DFT results

* amorphous In-Ga-O with In:Ga = 3:1, O atom (bonded to 3 In and 1 Ga; 2.43 Å from the defect) at an O vacancy (charge 0; the missing O was bonded to 2 In and 2 Ga; nearest metals Ga at 1.5 Å, Ga at 1.7 Å, In at 2.5 Å, In at 2.7 Å and In at 3.6 Å): LAK on r²SCAN geometries (remark: such values missed their lab check; a learned potential made the glass) C_Q(¹⁷O) -2.74 MHz
* amorphous multicomponent oxide with In, Ga and Zn cations in a mole ratio of 3:1:1, O atom (bonded to 2 In, 1 Ga and 1 Zn; 3.04 Å from the defect) at an O vacancy (charge 0; the missing O was bonded to 1 In and 2 Ga; nearest metals In at 1.4 Å, Ga at 1.8 Å, Ga at 2.3 Å, In at 3.5 Å and In at 3.5 Å): LAK on r²SCAN geometries (remark: such values missed their lab check; a learned potential made the glass; it may ionize in a larger cell) C_Q(¹⁷O) -2.22 MHz
* amorphous In-Ga-O with In:Ga = 1:5, O atom (bonded to 3 Ga; 3.70 Å from the defect) (the lower in coupling of 2 such) at an O vacancy holding one H (charge -1; as H on metal; the missing O was bonded to 4 Ga; nearest metals Ga at 1.4 Å, Ga at 1.8 Å, Ga at 2.3 Å, Ga at 2.5 Å and Ga at 3.3 Å): HSE06 on r²SCAN geometries (remark: such values missed their lab check; a learned potential made the glass; it may ionize in a larger cell; metals trap two of the electrons, and in HSE06 such forms are almost never as stable as charge +1) C_Q(¹⁷O) 3.36 MHz
* amorphous multicomponent oxide with In, Ga and Zn cations in a mole ratio of 1:4:1, O atom (bonded to 2 Ga and 1 Zn; 3.52 Å from the defect) at an O vacancy (charge 0; the missing O was bonded to 3 Ga and 1 Zn; nearest metals Ga at 1.4 Å, Ga at 1.8 Å, Ga at 2.4 Å, Zn at 2.5 Å and Ga at 3.7 Å): HSE06 on r²SCAN geometries (remark: such values missed their lab check; a learned potential made the glass) C_Q(¹⁷O) -5.21 MHz
* amorphous multicomponent oxide with In, Ga and Zn cations in a mole ratio of 10:1:1, O atom (bonded to 2 In and 1 Ga at 1.84 to 2.14 Å), defect-free, melt-quenched sample 5: r²SCAN with semicore states (remark: such values missed their lab check; a learned potential made the glass) C_Q(¹⁷O) 4.67 MHz
* amorphous In-Zn-O with In:Zn = 5:1, O atom (bonded to 4 In; 3.37 Å from the defect) at an O vacancy holding two H (charge 0; as two H on metals; the missing O was bonded to 3 In; nearest metals In at 2.0 Å, In at 2.1 Å, In at 2.2 Å, In at 3.3 Å and Zn at 3.3 Å): HSE06 on r²SCAN geometries (remark: such values missed their lab check; a learned potential made the glass) C_Q(¹⁷O) 3.18 MHz
* amorphous multicomponent oxide with In, Ga and Zn cations in a mole ratio of 2:1:1, O atom (bonded to 2 In, 1 Ga and 1 Zn; 2.60 Å from the defect) at an O vacancy holding one H (charge -1; as H on metal; the missing O was bonded to 1 In, 1 Ga and 1 Zn; nearest metals Ga at 1.5 Å, In at 1.8 Å, Zn at 2.1 Å, In at 3.6 Å and In at 3.6 Å): LAK on r²SCAN geometries (remark: such values missed their lab check; a learned potential made the glass; it may ionize in a larger cell; metals trap two of the electrons, and in HSE06 such forms are almost never as stable as charge +1) C_Q(¹⁷O) 3.21 MHz
* amorphous In-Ga-O with In:Ga = 1:2, O atom (bonded to 2 In and 1 Ga; 3.44 Å from the defect) at an O vacancy holding one H (charge -1; as H on metal; the missing O was bonded to 2 In and 1 Ga; nearest metals In at 1.9 Å, In at 1.9 Å, Ga at 1.9 Å, In at 3.3 Å and Ga at 3.5 Å): LAK on r²SCAN geometries (remark: such values missed their lab check; a learned potential made the glass; metals trap two of the electrons, and in HSE06 such forms are almost never as stable as charge +1) C_Q(¹⁷O) 5.19 MHz
* amorphous Ga-Zn-O with Ga:Zn = 1:5, O atom (bonded to 1 Ga and 3 Zn; to 1 Ga and 2 Zn without the defect; 2.74 Å from the defect) at an O vacancy holding two H (charge 0; as two H on metals; the missing O was bonded to 1 Ga and 3 Zn; nearest metals Ga at 1.6 Å, Zn at 2.1 Å, Zn at 2.2 Å, Zn at 3.0 Å and Zn at 3.5 Å): LAK on r²SCAN geometries (remark: such values missed their lab check; a learned potential made the glass; includes a lasting rearrangement of the glass) C_Q(¹⁷O) -1.09 MHz
* amorphous multicomponent oxide with In, Ga and Zn cations in a mole ratio of 2:3:1, O atom (bonded to 1 In, 1 Ga and 1 Zn; 3.64 Å from the defect) at an O vacancy (charge 0; the missing O was bonded to 2 In, 1 Ga and 1 Zn; nearest metals In at 1.9 Å, Ga at 2.2 Å, Zn at 2.4 Å, In at 2.8 Å and Ga at 3.5 Å): LAK on r²SCAN geometries (remark: such values missed their lab check; a learned potential made the glass) C_Q(¹⁷O) 3.24 MHz
* amorphous In-Zn-O with In:Zn = 2:1, O atom (bonded to 1 In and 3 Zn at 1.93 to 2.24 Å), defect-free, melt-quenched sample 6: r²SCAN with semicore states (remark: such values missed their lab check; a learned potential made the glass) C_Q(¹⁷O) 1.20 MHz
* amorphous Ga-Zn-O with Ga:Zn = 5:1, O atom (bonded to 3 Ga at 1.86 to 1.93 Å) (the higher in coupling of 2 such), defect-free, melt-quenched sample 7: LAK on r²SCAN geometries (remark: such values missed their lab check; a learned potential made the glass) C_Q(¹⁷O) 4.51 MHz
* amorphous multicomponent oxide with In, Ga and Zn cations in a mole ratio of 1:3:2, O atom (bonded to 2 In and 1 Ga at 1.84 to 2.25 Å), defect-free, melt-quenched sample 8: r²SCAN with semicore states (remark: such values missed their lab check; a learned potential made the glass) C_Q(¹⁷O) 5.17 MHz
* amorphous Ga-Zn-O with Ga:Zn = 1:2, O atom (bonded to 4 Zn at 1.89 to 2.10 Å), defect-free, melt-quenched sample 6: LAK on r²SCAN geometries (remark: such values missed their lab check; a learned potential made the glass) C_Q(¹⁷O) 2.78 MHz
* Ga$_2$O$_3$ with an amorphous structure, O atom (bonded to 3 Ga at 1.86 to 1.97 Å), defect-free, melt-quenched sample 8: LAK on r²SCAN geometries (remark: such values missed their lab check; a learned potential made the glass) C_Q(¹⁷O) 5.43 MHz
* InGaZnO$_4$ with an amorphous structure, O atom (bonded to 1 In and 2 Ga; 2.86 Å from the defect) at an O vacancy with one H 2.3 Å away (charge -1; as H on metal; the missing O was bonded to 1 In and 2 Ga; the metals nearest to the vacant site are Ga at 1.5 Å, Zn at 1.6 Å, Zn at 2.3 Å, Ga at 2.5 Å and Ga at 3.0 Å): LAK on r²SCAN geometries (remark: such values missed their lab check; a learned potential made the glass; metals trap two of the electrons, and in HSE06 such forms are almost never as stable as charge +1) C_Q(¹⁷O) 5.81 MHz